When O at the Σ5 symmetric tilt grain boundary with [001] tilt axis and (210) GB plane in bcc W (one solute per 0.90 nm² of boundary area) is calculated with RPBE (remark: the same calculation in r2SCAN missed its lab check), the segregation energy from an interstitial site in bulk W (negative if bound) (most stable site) is -3.11 eV.